transition-state theory on r2SCAN+rVV10 run on monoclinic HfO2(-111) hydroxylated to 2.3 OH/nm² at terminal sites and 2.3 OH/nm² at bridging sites, bis(cyclopentadienyl)ruthenium adsorbed, 1.31 nm² supercell (remark: not checked against measurements; the reference surface relaxed to a lower form) finished: Arrhenius parameter Ea of molecular desorption at 250 °C = 0.73 eV, log10 of the prefactor of molecular desorption in s⁻¹ at 250 °C = 16.3, base-10 logarithm of the rate constant for desorption of the intact molecule in s⁻¹ at 150 °C = 7.6, base-10 logarithm of the rate constant for desorption of the intact molecule in s⁻¹ at 250 °C = 9.3, base-10 logarithm of the rate constant for desorption of the intact molecule in s⁻¹ at 350 °C = 10.4, base-10 logarithm of the rate constant for desorption of the intact molecule in s⁻¹ at 450 °C = 11.2
transition-state theory on rev-vdW-DF2//r2SCAN+rVV10 run on clean TiN(100), reaction [C3H4F3S]* + Ru(EtCp)2 → EtCp* + [C3H4F3S]Ru(EtCp) (Ru(EtCp)2 = bis(ethylcyclopentadienyl)ruthenium) at a full inhibitor layer of CF3C2H4SH (bound by CF3C2H4SH → C3H4SF3* + ½ H2; 5.6 per nm²), lateral cell area 1.78 nm², under 10 Pa of gas (remark: not checked against measurements; from a constrained structure, not a true saddle; with estimated vibrations) finished: log10(k/s⁻¹) from the adsorbed state at 250 °C = -109.3
optB88-vdW//r2SCAN+rVV10 run on W (110), bare, methoxo(methyl)bis(methylcyclopentadienyl)hafnium adsorbed on a full inhibitor layer of aniline (bound by aniline → C6H6N* + ½ H2; 2.7 per nm²), less one molecule per cell,, 1.48 nm² supercell (remark: not checked against measurements) finished: molecular adsorption energy (negative if bound) = -1.28 eV
RPBE//r2SCAN+rVV10 run on Ru(0001), with a full layer of H in fcc hollows, reaction MoOCl4 → MoOCl3* + Cl*, 1.01 nm² cell (remark: r2SCAN+rVV10 missed its lab check on barriers; the saddle may be that of another motion) finished: energy of the transition state with respect to the separated reactants = 0.83 eV
r2SCAN+rVV10 run on Cu (111), bare, reaction Ru(EtCp)(dmpd) → C14H19Ru* + H* (by C-H scission; Ru(EtCp)(dmpd) = (2,4-dimethylpentadienyl)(ethylcyclopentadienyl)ruthenium) at a full inhibitor layer of 3-hexyne (bound by hexyne → C6H9* + ½ H2; 2.7 per nm²), less one molecule per cell,, 1.48 nm² supercell (remark: an unconfirmed saddle; the inhibitors move aside, over an unknown barrier) finished: Bader charge on the reacting Cu atom in the transition state = 0.17 e, Bader charge on the reacting C atom in the transition state = -0.31 e, Bader charge on the reacting H atom in the transition state = -0.04 e
transition-state theory on ωB97M-V//r2SCAN+rVV10 run on amorphous SiO2 surface bearing 4.1 OH groups per nm², MoO2Cl2 adsorbed on a full inhibitor layer of (dimethylamino)dimethyl(octyl)silane (bound by SiMe2(nOct)(NMe2) + H* → SiC10H23* + C2H7N; 2.8 per nm²), less one molecule per cell,, lateral cell area 1.45 nm², under 10 Pa of gas (remark: not checked against measurements; one patch of a glass that a learned potential made; the reference layer relaxed to a lower form; the slab has a lower form; with estimated vibrations) finished: log10 of the equilibrium fractional coverage by the intact molecule at 400 °C, ignoring reactions = -9.0